Computed values

With DFT (PBE), we obtain for Cd₅S₄Se (I4/mmm, tetragonal) an average volume per atom of 21.6 Å³ per atom. Calculations on Ba2TiZrO6 (P4/mmm) (at 6 GPa) with PET-OMAD-S (machine-learned potential) yield an average volume per atom of 13.2 Å³ per atom.